Simulation summary

1. YSiBO5 (P3_1), temp. 600 K: DFT (r2SCAN) grain-interior phonon thermal conductivity parallel to a at 100 nm grain size 1.8 W/m-K, κ_L along b in a single 100 nm grain 1.8 W/m-K, lattice contribution to the thermal conductivity along c within one grain of size 100 nm 3.0 W/m-K
2. Rb2YBiSe4 (P2/m): r2SCAN+rVV10 average on-site harmonic force constant for rubidium 35 N/m, average on-site harmonic force constant for yttrium 108 N/m, average on-site harmonic force constant for bismuth 87 N/m, average on-site harmonic force constant for selenium 78 N/m
3. Y(SeO3)F (P2_1/c), negative charge carriers (e⁻): r2SCAN+SOC peak relaxation-time-normalized power factor at 300 K 12 ×10¹⁰ W/(m K² s), peak relaxation-time-normalized power factor at 600 K 23 ×10¹⁰ W/(m K² s), peak relaxation-time-normalized power factor at 900 K 29 ×10¹⁰ W/(m K² s)
4. Ca2YBiO6 (R3): DFT (r2SCAN) Ca RMS displacement per axis at 0 K 0.047 Å, Y RMS displacement per axis at 0 K 0.035 Å, Bi RMS displacement per axis at 0 K 0.026 Å, O RMS displacement per axis at 0 K 0.058 Å